Calculated properties

Formula & Space group & System & Method & Remark & Result \\
\hline
silver indium selenide (AgInSe2) & R-3m & Bi substitutional on Se, 12.5% Bi substitution & r2SCAN & - & density of states within about 0.4 eV of the Fermi energy 0.303 states/eV per atom \\
Zr3Hf2TiGeSi2 & Amm2 & - & r2SCAN & - & density of states within about 0.4 eV of the Fermi energy 0.590 states/eV per atom; excess enthalpy over a mechanical mixture of P-62m Zr3Ti3GeSi2 and P-62m Zr3Hf3GeSi2 5.304 meV per atom \\
intermetallic BaCaZnIn & F-43m & Zr substitutional on Ca, 1/8 substitution & r²SCAN+D3(BJ) & doubtful & density of states within about 0.4 eV of the Fermi energy 0.650 states/eV per atom \\
intermetallic MnMoPtNi & Pmmm & - & PBEsol & doubtful & density of states within about 0.4 eV of the Fermi energy 0.884 states/eV per atom; spin polarization near the Fermi level -10.19 %; highest spin magnetic moment among all atomic sites 1.994 μB; magnetocrystalline anisotropy per atom (positive favours an easy axis over an easy plane) 0.206 meV per atom; K_u 2.560 MJ/m³; local orbital moment on the most magnetic species 0.035 μB \\
intermetallic MgSc3Ir2 & P4/mmm & Cd substitutional on Mg, 1/4 substitution & LDA & - & density of states within about 0.4 eV of the Fermi energy 0.624 states/eV per atom \\
vanadium phosphide (V3P) & I-4 & - & r2SCAN & - & density of states within about 0.4 eV of the Fermi energy 0.794 states/eV per atom \\
AlB2-type MgB2 & P6/mmm & Y substituting for Mg, 1 in 8 & LDA+SOC & - & density of states within about 0.4 eV of the Fermi energy 0.206 states/eV per atom \\
intermetallic Pt3Pd2Zn4 & P-3m1 & neutral missing Pd atom, 36-atom simulation cell & TM & - & density of states within about 0.4 eV of the Fermi energy 0.322 states/eV per atom \\
Si2CGe & Pmc21 & neutral missing Si atom (site 4 of 4), 32-atom simulation cell & WC & - & density of states within about 0.4 eV of the Fermi energy 0.205 states/eV per atom \\
nickel tin selenide (Ni6SnSe2) & Cm & - & HISS & - & density of states within about 0.4 eV of the Fermi energy 0.365 states/eV per atom \\
MgIrCu2 & P4/mmm & neutral O interstitial, 32-atom cell & PBEsol & - & density of states within about 0.4 eV of the Fermi energy 0.470 states/eV per atom \\
intermetallic Rh2Pt3 & I4/mmm & neutral missing Rh atom, 45-atom simulation cell & r2SCAN & - & density of states within about 0.4 eV of the Fermi energy 1.486 states/eV per atom \\
La8Ge5As & I-4 & neutral missing La atom (site 1 of 2), 28-atom simulation cell & HSE06 & - & density of states within about 0.4 eV of the Fermi energy 0.396 states/eV per atom \\
gallium sulfide (Ga3S4) & I41/amd & Cd substitutional on Ga (4-fold site), 1/12 substitution & PBEsol & - & density of states within about 0.4 eV of the Fermi energy 0.227 states/eV per atom \\
niobium tungsten molybdenum sulfide (NbW2MoS8) & Imm2 & neutral antisite Mo on the W sublattice, 24-atom simulation cell & TM & - & density of states within about 0.4 eV of the Fermi energy 0.288 states/eV per atom \\
HfTiS2Se2 & Pm & neutral antisite Se on the S sublattice (next to 2 Hf and 1 Ti), 24-atom simulation cell & optB88-vdW & - & density of states within about 0.4 eV of the Fermi energy 0.201 states/eV per atom \\
intermetallic WCr3 & Fm-3m & - & BEEF-vdW & doubtful & density of states within about 0.4 eV of the Fermi energy 0.813 states/eV per atom \\
MnFeCo4Pd2Ni8 & Fmmm & - & r2SCAN & - & density of states within about 0.4 eV of the Fermi energy 0.821 states/eV per atom; spin polarization near the Fermi level -64.73 %; highest spin magnetic moment among all atomic sites 3.421 μB \\
intermetallic Sc3NiAu2 & P4/mmm & - & r²SCAN+SOC & - & density of states within about 0.4 eV of the Fermi energy 0.696 states/eV per atom \\
In6AlP3As4 & Cm & neutral missing P atom (site 2 of 3), 42-atom simulation cell & HSE12s & - & density of states within about 0.4 eV of the Fermi energy 0.310 states/eV per atom \\
intermetallic Ca2ZnGa3Al4 & P-4m2 & Sn substitutional on Ga (4-fold site), 1/12 substitution & r2SCAN & - & density of states within about 0.4 eV of the Fermi energy 0.217 states/eV per atom \\
intermetallic V6MoAl & Amm2 & Ga substitutional on Al, 1/4 substitution & HSE06 & - & density of states within about 0.4 eV of the Fermi energy 0.743 states/eV per atom \\
NiAs-type AlAs & - & S substitutional on As, 5.56% S substitution & HSE06 & doubtful & density of states within about 0.4 eV of the Fermi energy 0.083 states/eV per atom \\
intermetallic PdTl2 & I4/mcm & Pt substitutional on Pd, 1/8 substitution & BEEF-vdW & - & density of states within about 0.4 eV of the Fermi energy 0.431 states/eV per atom \\